Computed values

r2SCAN+rVV10 run on monoclinic Ag2 Ba1 S2 Si1 Te2 [C2] finished: calculated band-gap energy = 0.72 eV
r²SCAN run on CaPtGaSn [C2/m] finished: 5d orbital population per Pt atom (occupied states) = 9.1, normalized first moment of the occupied Pt 5d projected density of states about E_F = -3.74 eV, 4s orbital population per Ga atom (occupied states) = 1.3, normalized first moment of the occupied Ga 4s projected density of states about E_F = -6.52 eV, 4p orbital population per Ga atom (occupied states) = 2.4, normalized first moment of the occupied Ga 4p projected density of states about E_F = -3.06 eV
r²SCAN run on tetragonal Ca1 F6 Li1 Tl1 [P4_2nm] finished: convex hull distance ΔE_hull = 65 meV per atom, cohesive energy = 4.19 eV/atom, density = 4.80 g/cc, DFT+SOC formation energy = -2.955 eV/atom
r2SCAN+U run on trigonal Ba3 Fe2 Ir1 O9 [P-3m1] finished: calculated band-gap energy = 0.73 eV
r2SCAN+rVV10 run on rhombohedral In3 Te4 Y1 [R-3m] finished: R(450 nm) = 49 %, R(550 nm) = 43 %, R(633 nm) = 37 %, R(650 nm) = 36 %
r2SCAN+rVV10 shifted to the HSE06 gap run on cubic Cl6 Cs2 Ge1 Pb1 [Fm-3m] finished: n(0) = 2.10, ε_∞ = 4.41, index of refraction at 589 nm = 2.39, energy at which direct absorption first reaches 1 per micrometre = 1.97 eV, calculated offset of the absorption onset above the band gap = 0.02 eV, energy at which direct absorption first reaches 10 per micrometre = 2.89 eV
r²SCAN run on monoclinic Fe2 In1 Pt8 [C2/m] finished: average Bader volume per Fe atom = 9.6 Å3, average Bader volume per Pt atom = 16.9 Å3, average Bader volume per In atom = 13.1 Å3
r²SCAN run on AgSbF6 [R-3] finished: m_e* = 0.64 m₀
r²SCAN run on orthorhombic Hf3 Ir2 Zn1 [Cmmm] finished: electric field gradient V_zz at Zn = -2.20 ×10²¹ V/m², Zn quadrupolar asymmetry parameter η_Q = 0.14, magnitude of the Zn quadrupole coupling constant = 6.48 MHz, highest zero-field quadrupole resonance frequency of the Zn nuclei = 1.94 MHz
r2SCAN+rVV10 run on triclinic C12H8CdN2O3S2 [P-1] finished: bulk-to-shear modulus ratio = 2.32, longitudinal sound velocity = 3.85 km/s, S-wave velocity V_S = 2.01 km/s, average elastic wave velocity v_m = 2.25 km/s, Debye temperature T_D = 305 K, theoretical minimum κ_L = 0.91 W/m·K
r²SCAN run on trigonal Mg6 Pd1 Pt2 [P-3m1] finished: Drude plasma frequency = 6.07 eV, square root of the mean-square Fermi velocity = 8.39 ×10⁵ m/s, ρλ = 11.8 ×10⁻¹⁶ Ω m², ω_p,min = 5.55 eV, plasma frequency along the direction where it is highest = 6.32 eV, ρλ along the most favorable axis = 11.0 ×10⁻¹⁶ Ω m²
r2SCAN+rVV10 run on cubic Li3 S4 Ta1 [P-43m] finished: stiffness matrix element C11 = 34.4 GPa, stiffness matrix element C12 = 1.3 GPa, stiffness matrix element C44 = 3.6 GPa
r2SCAN+rVV10 run on trigonal Bi2 K1 Rb1 Sn2 [P3m1] finished: m_e* = 0.17 m₀
r²SCAN run on La2Zn5Si3 [P-4m2] finished: 3p orbital population per Si atom (occupied states) = 3.1, normalized first moment of the occupied Si 3p projected density of states about E_F = -3.92 eV
r2SCAN+rVV10 run on tetragonal Cu3 In1 Te4 [P-4m2] finished: first-neighbor distance r(Cu–Te) = 2.53 Å, first-neighbor distance r(In–Te) = 2.80 Å
r²SCAN run on monoclinic C3 Cs1 Mn1 N3 S3 [P2_1/c] finished: average Bader volume per Cs atom = 39.4 Å3, average Bader volume per Mn atom = 11.0 Å3, average Bader volume per C atom = 11.4 Å3, average Bader volume per N atom = 19.4 Å3, average Bader volume per S atom = 30.8 Å3
r²SCAN run on rhombohedral Cu1 F6 La1 [R-3m] finished: rate of change of the band gap with pressure = 6.9 meV/GPa, calculated V(dE_g/dV) = -0.78 eV, calculated direct-gap volume deformation potential a_V = -0.78 eV, logarithmic volume derivative of the magnetic moment = 0.06, K = 114 GPa
r²SCAN run on rhombohedral B6 Ir12 Sr1 [R-3m] finished: average Bader charge of Sr = 1.49 e, average Bader charge of Ir = -0.22 e, average Bader charge of B = 0.19 e
r²SCAN run on orthorhombic C1 Mn2 P1 Zr1 [Cmcm] finished: magnitude of the Mn quadrupole coupling constant = 32.0 MHz, highest zero-field quadrupole resonance frequency of the Mn nuclei = 9.47 MHz, electric field gradient V_zz at C = -2.06 ×10²¹ V/m², C quadrupolar asymmetry parameter η_Q = 0.12, electric field gradient V_zz at P = 3.15 ×10²¹ V/m², P quadrupolar asymmetry parameter η_Q = 0.21
r²SCAN run on orthorhombic La1 Mg6 Sn6 [Immm] finished: Drude plasma frequency = 3.35 eV, square root of the mean-square Fermi velocity = 5.83 ×10⁵ m/s, ρλ = 27.3 ×10⁻¹⁶ Ω m², ω_p,min = 2.79 eV, plasma frequency along the direction where it is highest = 3.96 eV, ρλ along the most favorable axis = 20.2 ×10⁻¹⁶ Ω m²
r²SCAN run on Ba3Rh2Ga4 [C2/m] finished: formation enthalpy = -0.54 eV/atom
r²SCAN run on hexagonal Cu10 Ge3 [P6_3] finished: average Bader volume per Cu atom = 11.8 Å3, average Bader volume per Ge atom = 15.0 Å3
HSE06 run on rhombohedral Al1 C1 O1 Sc1 [R-3m] finished: calculated band-gap energy = 1.18 eV
r²SCAN run on Nb5W [Cmmm] (remark: metallic, and in good metals electrons carry most of the heat) finished: bulk-to-shear modulus ratio = 6.52, longitudinal sound velocity = 4.78 km/s, S-wave velocity V_S = 1.70 km/s, average elastic wave velocity v_m = 1.94 km/s, Debye temperature T_D = 222 K, theoretical minimum κ_L = 0.67 W/m·K